{"compound": "monoclinic hafnia", "space_group": "#14", "system": "Hf(i) defect, lowest-energy configuration for each charge state", "method": "DD-r2SCAN", "remark": "a doubtful state; not checked against measurements", "relaxation volume at charge +4, Fermi level at the top of the valence band [Å³]": 19.1, "relaxation volume ΔV_rel of the +4 charge state, Fermi energy at the conduction band edge [Å³]": 24.1, "formation energy shift per percent of tensile biaxial (001) strain, q = +4, at EF = EV [meV/%]": -227, "formation energy strain slope, uniaxial tension ∥ [100], q = +4, EF − E_VBM = 0 [meV/%]": -8}
{"compound": "3C-silicon carbide", "system": "N(i) defect, in the lowest-energy configuration along its migration path", "method": "r²SCAN", "remark": "a rival form or path lies close; not checked against measurements", "relaxation volume ΔV_rel of the 0 charge state [Å³]": 11.6}